compound; space group; case; theory; remark; ³³S hfcc a_iso [MHz]; anisotropic ³³S hyperfine parameter b (A∥ = a + 2b) [MHz]
Si-I; -; substitutional indium neighboring substitutional sulfur, charge 0, spin 1/2, about C3v symmetry, nucleus: S with 3 Si at 2.38 to 2.39 Å and 1 In at 2.69 Å, part of the defect, 2.38 Å from the atom with the most spin; HSE06 hybrid DFT; "probably depends on the cell's size; the isotropic part lacks core polarization"; 249; 2.71
wurtzite AlN; P63mc; S on N's site next to a vacancy of Al, charge +1, spin 3/2, about Cs symmetry, nucleus: S with 3 Al at 2.26 to 2.30 Å, part of the defect, 2.93 Å from the atom with the most spin; DD-PBE0 on HSE06 geometries; "the ground state is unsure; the isotropic part lacks core polarization"; 33.2; 3.49
α-Ge; -; substitutional indium neighboring substitutional sulfur, at the measured lattice, charge 0, spin 1/2, about C3v symmetry, nucleus: S with 3 Ge at 2.47 to 2.48 Å and 1 In at 2.65 Å, part of the defect, 2.47 Å from the atom with the most spin; DD-PBE0 on HSE06 geometries; "the cell is far too small for this state; sensitive to the k-mesh; the isotropic part lacks core polarization"; 201; 2.71